Simulation summary

Calculations on Mn2FeSe4 (space group C2/m, No. 12) with r2SCAN yield a plasma frequency of 2.51 eV, a rms Fermi velocity of 4.07 ×10⁵ m/s, a resistivity times mean free path of 34.0 ×10⁻¹⁶ Ω m², a lowest plasma frequency of 1.78 eV, a highest plasma frequency of 2.85 eV and a resistivity times mean free path along best axis of 26.7 ×10⁻¹⁶ Ω m².
Calculations on NiPt3Al2 (space group Cmmm) with r2SCAN yield a plasma frequency of 4.28 eV, a rms Fermi velocity of 5.04 ×10⁵ m/s, a resistivity times mean free path of 14.5 ×10⁻¹⁶ Ω m², a lowest plasma frequency of 3.28 eV, a highest plasma frequency of 5.38 eV and a resistivity times mean free path along best axis of 10.2 ×10⁻¹⁶ Ω m².